Calculated properties

amorphous Si$_{2}$N$_{2}$O surface bearing 1.7 NH$_{2}$ groups, 3.4 OH groups and 3.4 NH groups per square nanometer, etch step (*N)(*O)2Si(NH2) + HF(g) + HF(g) → (*N)(*O)SiF(NH2) + *OH + HF(g) (HF breaking the Si-O back bond, with a second HF as the proton's relay), attack on the 1.63 Å bond of the Si with pre-reaction bonds to O (1.63, 1.64 Å) and N (1.71, 1.72 Å), in a cell of 1.18 nm² by transition-state theory on rev-vdW-DF2//r2SCAN+rVV10 (remark: r2SCAN+rVV10 missed its lab check on barriers; a higher saddle may lie on the way; its edge-sharing tetrahedra may be unusually reactive; one patch of a glass that a learned potential made; one site of one small amorphous model; the products lie above the transition state; the surface is metastable, as it has a lower form) => base-10 logarithm of the first-order rate constant in s⁻¹ for reaction of the adsorbed reactant at 25 °C -9.1, base-10 logarithm of the first-order rate constant in s⁻¹ for reaction of the adsorbed reactant at 250 °C 0.2, base-10 logarithm of the first-order rate constant in s⁻¹ for reaction of the adsorbed reactant at 600 °C 5.1
TaB$_{2}$ (tantalum diboride) (P6/mmm), Zn interstitial migration by RPBE on r2SCAN geometries (remark: not checked against measurements) => 3D migration barrier 3.89 eV, dissolution energy of Zn at the rate-limiting saddle point (reference: bulk zinc) 11.19 eV, E$_{int}$ − E$_{min}$, with E$_{int}$ for the true interstitial and E$_{min}$ for the lowest-energy form, on a host site 3.62 eV, direct interstitial hopping barrier (no intermediate substitutional configuration) 0.27 eV
layered hexagonal (held flat) GaN with Li on 12.5% of the cation sites and P on 12.5% of the cation sites, stress-free, one quasi-random Ga36Li6P6N48 cell by r2SCAN+rVV10 (remark: not checked against measurements) => unit-cell dimension a 3.272 Å, lattice constant c 4.610 Å
inward diffusion of S at the Si-terminated TaSi2(10-12) surface, 1.0 S atoms/nm², from its most stable site up to 2.15 Å deep to that 2.15 to 4.3 Å deep by RPBE on rescaled rev-vdW-DF2 geometries (remark: not checked against measurements; a host atom moved far off its site; metastable, as a structure with a displaced host atom lies over 1 eV lower; the saddle leads to a state with a displaced host atom; not the effective barrier, as the route passes a lower minimum that would trap the atom) => energy of the saddle point relative to the starting site, without zero-point energy 1.08 eV
initially clean MgO(100) with 8.5 nm⁻² O exchanged for S, surface unit cell of 1.41 nm² by RPBE//r2SCAN+rVV10 (remark: a rebuilt layer, which a real surface needn't reach) => vacuum level shift relative to the unmodified surface, referenced to the electrostatic potential deep in the slab 1.45 eV
zinc-blende ZnSe, complex formed by a Li atom occupying a Zn lattice site and a Li atom occupying a Zn lattice site, charge 0, atom: Li with 3 Se at 2.43 to 2.45 Å, part of the defect by PBEsol ΔSCF on r2SCAN geometries (remark: such values missed their lab check, which had only other elements) => Li 1s XPS chemical shift vs. Li on the Zn site (q = -1) 1.06 eV
atomic I adsorbed on Ru(0001) precovered with 1.3 dmpd per nm², 1.59 nm² cell, dmpd: 2,4-dimethylpentadienyl by r2SCAN+rVV10//rev-vdW-DF2 (remark: the same calculation in rev-vdW-DF2 missed its lab check on clean surfaces) => E$_{ad}$ (negative = bound) -3.81 eV
bare θ-TaN(0001), ending in Ta, ordered monolayer of the thiol C18H38S (R-SH → RS* + ½ H2, R = octadecyl), 3.84 molecules per nm², 2 per cell by r2SCAN+rVV10 on rev-vdW-DF2 geometries (remark: not checked against measurements; the uncoated surface has a lower, rebuilt form) => energy change per molecule on reaction of the gas with the uncoated surface (negative if energy is released) -4.73 eV
transition state for Cl diffusion into Co/Si-terminated CoSi$_{2}$(110), 1.2 chlorine atoms nm⁻², on the path linking the energetically preferred shallow (≤ 2.15 Å) and deeper (2.15–4.3 Å) subsurface positions by rev-vdW-DF2 (remark: the saddle leads to a state with a displaced host atom) => maximum relaxation distance of any host atom 0.82 Å, energy cost of distorting the host lattice 3.69 eV
diffusion of the Ti vacancy along the Σ5 (001) twist grain boundary in rock-salt TiN by r2SCAN (remark: not checked against measurements) => E$_{seg}$ relative to the same defect in bulk TiN (negative = bound) -0.92 eV
Al vacancy near the heterointerface of Al$_{0.5}$Ga$_{0.5}$N grown pseudomorphically on GaN(0001), 6.0 Å inside Al$_{0.5}$Ga$_{0.5}$N, measured from interface 2 with the N-polar (000-1) face of GaN, bonded to 4 N by HSE06 (remark: one site in one model) => total spin magnetization in charge state -2 1 μ_B, shortest N···N separation across the vacancy, charge state -2 3.51 Å, maximum on-site spin moment from Hirshfeld partitioning, on N, charge state -2 0.74 μ_B
gaseous AlMe2(NSi2H6), name: (disilylamido)dimethylaluminium by binary-encounter-Bethe (BEB) theory on G0W0 levels//ωB97X-D3(BJ) (remark: not checked against measurements) => total cross section for ionization by electron impact at 100 eV 19.3 Å², total cross section for ionization by electron impact at 200 eV 14.6 Å², total cross section for ionization by electron impact at 500 eV 8.26 Å², total cross section for ionization by electron impact at 1000 eV 4.93 Å²
amorphous In-Ga-Zn-O (In:Ga:Zn = 3:1:1), O atom (bonded to 1 Ga and 2 Zn; 3.15 Å from the defect) at an O vacancy holding one H (charge +1; as H on metal; the missing O was bonded to 2 In and 2 Zn; nearest metals Zn at 1.9 Å, Zn at 1.9 Å, In at 2.1 Å, In at 2.5 Å and Zn at 3.7 Å) by r2SCAN (remark: not checked against measurements; a learned potential made the glass; without the cell's charged background, about 0.2 eV higher per unit of positive charge; with the core hole its sign may differ) => ΔE$_{B}$(O 1s, initial state) with respect to the pristine-film O average -0.20 eV, initial-state ΔBE(O 1s) vs. the same atom without the defect 0.17 eV
α-cristobalite SiO2(101) with 4.9 single silanols per nm², surface O atom (bonded to H and Si, and to Zr of the adsorbate; 0.1 Å above the adsorbate-free surface's top heavy atom) beside intact adsorbed Zr(OEt)4, coverage 0.61 per nm² by r2SCAN+rVV10 => bonded O–H distance 0.98 Å, bonded O–Si distance 1.65 Å, r(O_surf–Zr_ads) 2.43 Å
luzonite Ga3AlAs4 (P-43m), Cu on Al's site, an ordered alloy by DD-RSH-CAM (remark: this method missed its lab check on levels) => emission bandwidth at 300 K for electron capture by a center of charge -1 0.23 eV
the aqueous cleavage of the Si-N bond of Si(NHSiH3)(OH)2-NHSiH3 (a cluster model of silicon nitride) by H2F3⁻, 3 further explicit waters, etchant at 1 mol/L, associative path by PBE0-D3(BJ)/SMD//B3LYP-D4 (remark: this method missed its lab check; the change with temperature is unreliable; ωB97M-V's Si-N barriers are far below those from measured etch rates) => decadic logarithm of the Eyring–Polanyi rate per bond in s⁻¹ at 80 °C with etchant at 1 mol dm⁻³ 2.9